First-principles data

monoclinic Nb6C5(021)/tetragonal Sn(110) was studied in r2SCAN+rVV10, where its separation work equals 2.07 J m-2, its d_min (film–substrate) equals 2.29 Å and its contact potential difference Φ(Nb6C5) − Φ(Sn) equals -1.11 eV.
Within r2SCAN+rVV10, Fd-3m YPt2(110) on Fm-3m Cu(110), fit 3 is found to have a separation work of 3.18 J m-2, a d_min (film–substrate) of 2.41 Å and a contact potential difference Φ(YPt2) − Φ(Cu) of -0.0931 eV.
P63/mmc C(0001) on Immm LiC(101) was studied in r2SCAN+rVV10 (remark: this method failed a lab check: work of separation), where its separation work equals 0.295 J m-2.
Within r2SCAN+rVV10, cubic ZnSe(110)/cubic RuSi(110) is found to have a separation work of 1.31 J m-2, a d_min (film–substrate) of 2.32 Å and an interfacial dipole shift of -0.371 eV.
Fm-3m Au(100) on R-3m AgScO2(01-12) was studied in r2SCAN+rVV10 (remark: this method failed a lab check: work of separation), where its separation work equals 1.10 J m-2.
Re(0001)/Ta-ended TaN(10−11) (tungsten carbide structure) was studied in r2SCAN+rVV10, where its ideal work of separation (W_sep) equals 4.60 J m-2, its work of adhesion Wad (at most 2γ_metal) equals 4.60 J m-2, its angle of contact equals 64.2 ° and its interfacial spacing d equals 2.35 Å.
hexagonal V2AlC(0001)/fcc Cu(100), coincidence cell 4 was studied in r2SCAN+rVV10, where its separation work equals 4.42 J m-2, its d_min (film–substrate) equals 2.47 Å and its contact potential difference Φ(V2AlC) − Φ(Cu) equals 0.247 eV.
zinc-blende ZnTe(100)/orthorhombic La4O4Se3(100) was studied in r2SCAN+rVV10, where its separation work equals 0.511 J m-2, its d_min (film–substrate) equals 1.97 Å and its interfacial dipole shift equals 1.38 eV.
Within r2SCAN+rVV10, orthorhombic YGe3(001)/trigonal TiSe2(0001) is found to have a separation work of 0.705 J m-2, a d_min (film–substrate) of 2.74 Å and a contact potential difference Φ(YGe3) − Φ(TiSe2) of -1.34 eV.
Within r2SCAN+rVV10, P4/nmm CaHI(001) on Fm-3m NaBr(100) is found to have a separation work of 0.262 J m-2, a d_min (film–substrate) of 3.20 Å and an interfacial dipole shift of -0.158 eV.
hexagonal Hf2S(0001)/tetragonal GeO2(100) was studied in r2SCAN+rVV10 (remark: this method failed a lab check: work of separation), where its separation work equals 5.59 J m-2.
Within r2SCAN+rVV10, Cu(001) on Ta-ended TaN(10−11) (tungsten carbide structure) is found to have an ideal work of separation (W_sep) of 3.65 J m-2, a work of adhesion Wad (at most 2γ_metal) of 3.65 J m-2, an angle of contact of 36.4 ° and an interfacial spacing d of 2.23 Å.
P63/mmc NiAs(10-10) on C2/m As2Te3(001) was studied in r2SCAN+rVV10 (remark: this method failed a lab check: work of separation), where its separation work equals 0.590 J m-2.
Within r2SCAN+rVV10, C2/m Ga2O3(100) on R-3m CuAlO2(01-12) is found to have a separation work of 1.38 J m-2, a d_min (film–substrate) of 1.91 Å and an interfacial dipole shift of -0.703 eV.
R-3c InF3(01-12) on P-3m1 CaZn2P2(10-11) was studied in r2SCAN+rVV10, where its separation work equals 0.837 J m-2, its d_min (film–substrate) equals 2.03 Å and its interfacial dipole shift equals 2.05 eV.
Within r2SCAN+rVV10, orthorhombic AlInN2(100) [wurtzite (11-20)]/cubic AlAs(110) is found to have a separation work of 1.57 J m-2, a d_min (film–substrate) of 1.86 Å and an interfacial dipole shift of -0.722 eV.